Simulation summary

Formula & Case & Theory & Remark & Transition-state energy referenced to the vapor-phase reactant [eV] \\
\hline
the reaction (CH3)2NNH2* → N(CH3)2* + NH2* on Rh(111) precovered with 1.9 (MeCp) per nm² & 1.57 nm² cell & r2SCAN+rVV10//rev-vdW-DF2 & the same calculation in rev-vdW-DF2 missed its lab check on clean surfaces' barriers; any barrier to entering the layer is left out; the slab's lower magnetic state isn't used & -1.06 \\